Computed values

PBEsol predicts that orthorhombic WP (+4.5% (001) biaxial strain) has a lowest optical phonon at the zone centre (negative if imaginary) of 114.0 cm⁻¹.
PBEsol predicts that PtAl3 (space group Cmcm) has a lowest optical phonon at the zone centre (negative if imaginary) of 67.28 cm⁻¹.
PBEsol gives MgLu3O (space group Pm-3m) a lowest optical phonon at the zone centre (negative if imaginary) of 99.63 cm⁻¹, an electron-phonon coupling constant λ of 0.312 and an electrons' mean free path at 300 K of 7.363 nm.
HISS+SOC predicts that Li₂ThSr₂S₅ (space group C2/m, #12) has a lowest optical phonon at the zone centre (negative if imaginary) of 66.52 cm⁻¹.
PET-MAD-S 1.6 (machine-learned potential) predicts that PtMo₂Ti (space group Ama2, #40) has a lowest optical phonon at the zone centre (negative if imaginary) of 78.30 cm⁻¹.
r2SCAN gives NH₄At (space group Imm2, #44) a lowest optical phonon at the zone centre (negative if imaginary) of -112.1 cm⁻¹, a mean electronic relative permittivity of 3.085 and a long-wavelength refractive index (mean over directions) of 1.756.
PBEsol gives Ge₂BiGaTe₅ (space group Cm, #8) a lowest optical phonon at the zone centre (negative if imaginary) of -83.69 cm⁻¹.
PBEsol gives B₂PSb (space group P4̄m2, #115) a lowest optical phonon at the zone centre (negative if imaginary) of 202.9 cm⁻¹.
r2SCAN gives MgSnP2 (space group I-42d) (+1.2% uniaxial strain along [110]) a lowest optical phonon at the zone centre (negative if imaginary) of 91.19 cm⁻¹, a mean electronic relative permittivity of 8.134 and a long-wavelength refractive index (mean over directions) of 2.852.
Stillinger-Weber (force field) gives Hg₂Cd₂SeS₂Te (space group Pm, #6) (+2% [010] uniaxial strain, lateral dimensions fixed) a lowest optical phonon at the zone centre (negative if imaginary) of 51.83 cm⁻¹.
PBEsol predicts that PbTe (space group P6₃/mmc, #194) (remark: doubtful: the smearing may have much effect on the result) has a lowest optical phonon at the zone centre (negative if imaginary) of 32.47 cm⁻¹.
LDA predicts that SiTe₂ (space group P2₁/c, #14) has a lowest optical phonon at the zone centre (negative if imaginary) of 39.77 cm⁻¹.
r2SCAN gives AlGa₅P₂Sb₄ (space group P3m1, #156) a lowest optical phonon at the zone centre (negative if imaginary) of 33.44 cm⁻¹.
r2SCAN gives OsBeGe (space group I4mm, #107) a lowest optical phonon at the zone centre (negative if imaginary) of 178.0 cm⁻¹, a mean lattice thermal conductivity at 300 K of 28.93 W/(m K), a lattice thermal conductivity across the c axis at 300 K of 30.73 W/(m K), a lattice thermal conductivity along the c axis at 300 K of 25.35 W/(m K) and a mean lattice thermal conductivity at 300 K with a single isotope of each element of 33.11 W/(m K).
PBEsol gives CuAu₄ (space group I4/mmm, #139) a lowest optical phonon at the zone centre (negative if imaginary) of 54.32 cm⁻¹, a resistivity from phonons at 300 K (in the basal plane) of 2.746 μΩ cm, a resistivity from phonons at 300 K (along c) of 3.144 μΩ cm, an electron-phonon coupling constant λ of 0.179 and an electrons' mean free path at 300 K of 31.54 nm.
r2SCAN predicts that ZrSe2 (space group Pbca) has a lowest optical phonon at the zone centre (negative if imaginary) of 50.06 cm⁻¹.
HSE06 gives Ir₂MoTa (space group I4̄m2, #119) (lattice fixed to that of TaFeIr₂) a lowest optical phonon at the zone centre (negative if imaginary) of 115.1 cm⁻¹.
PBEsol predicts that anti-rutile Ti₂N (-3% (110) biaxial strain) has a lowest optical phonon at the zone centre (negative if imaginary) of 45.56 cm⁻¹.
PBEsol predicts that AlAsO4 (space group Cmcm) has a lowest optical phonon at the zone centre (negative if imaginary) of 160.9 cm⁻¹, a mean lattice thermal conductivity at 300 K of 16.83 W/(m K) and a mean lattice thermal conductivity at 300 K with a single isotope of each element of 16.84 W/(m K).
PBEsol predicts that wurtzite ZnTe (space group P6₃mc, #186) (+1% (112̄0) biaxial strain) has a lowest optical phonon at the zone centre (negative if imaginary) of 40.60 cm⁻¹.
Stillinger-Weber (force field) predicts that Cd₄S₃Se (space group Cm, #8) has a lowest optical phonon at the zone centre (negative if imaginary) of 88.15 cm⁻¹.
PET-OMAD-S (machine-learned potential) gives AlGa₂BN₄ (space group P4̄2m, #111) a lowest optical phonon at the zone centre (negative if imaginary) of 191.5 cm⁻¹, a mean lattice thermal conductivity at 300 K of 79.16 W/(m K), a lattice thermal conductivity across the c axis at 300 K of 85.53 W/(m K), a lattice thermal conductivity along the c axis at 300 K of 66.41 W/(m K) and a mean lattice thermal conductivity at 300 K with a single isotope of each element of 86.17 W/(m K).
PBEsol predicts that SrGeSe2 (space group Cm) has a lowest optical phonon at the zone centre (negative if imaginary) of -26.14 cm⁻¹.
PET-OMat-S+D3(BJ) (machine-learned potential) predicts that rutile GeO2 (space group P42/mnm) (+2.25% shear strain between [001] and [110]) has a lowest optical phonon at the zone centre (negative if imaginary) of 111.0 cm⁻¹.